Calculated properties

| Crystal | System | Method | Remark | Zinc-67 quadrupolar coupling C_Q [MHz] | Electric-field-gradient (EFG) asymmetry η |
|---|---|---|---|---|---|
| InGaZnO₄ quenched into the amorphous state at 270 K ps⁻¹ | Zn atom (bonded to 5 O; to 4 O without the defect; 3.71 Å from the defect) at interstitial H (charge -1; as a hydroxyl; nearest metals Ga at 2.5 Å, In at 2.7 Å, Zn at 3.0 Å, In at 3.4 Å and In at 3.5 Å) | r²SCAN | such values missed their lab check; a learned potential made the glass; it may ionize in a larger cell; metals trap two of the electrons, and in HSE06 such forms are almost never as stable as charge +1 | 22.9 | 0.73 |